First-principles data

dissociation of adsorbed CH₃CH(CH₃)OH into adsorbed CH₃CH(CH₂)OH and H on (CH₃)₃CN-precovered Mo(110) (2.9 (CH₃)₃CN per nm²), simulation cell of 1.75 nm² in the surface plane / optB88-vdW//rev-vdW-DF2 (remark: the same calculation in rev-vdW-DF2 missed its lab check on clean surfaces' barriers; the clean surface's cell may differ in width) / energy of the transition state less that on the clean surface, both relative to the gas: 0.58 eV